Calculated properties

[r2SCAN] alpha-SSn (space group Pnma), (001) biaxial strain, ε = -2.25%: longest Sn–neighbour distance in the first coordination sphere = 2.655 angstrom, out-of-plane strain ε⊥ for the (001) orientation = 3.445 %